r²SCAN run on amorphous InGaZnO4 (a-InGaZnO4), Zn atom (bonded to 5 O; to 4 O without the defect; 2.65 Å from the defect) at interstitial H (charge -1; as a hydroxyl; nearest metals Zn at 2.1 Å, Ga at 2.4 Å, In at 2.5 Å, Zn at 2.6 Å and Zn at 2.7 Å) (remark: such values missed their lab check; a learned potential made the glass; metals trap two of the electrons, and in HSE06 such forms are almost never as stable as charge +1; includes a lasting rearrangement of the glass) finished: zinc-67 quadrupolar coupling C_Q = -15.4 MHz, electric field gradient asymmetry parameter = 0.60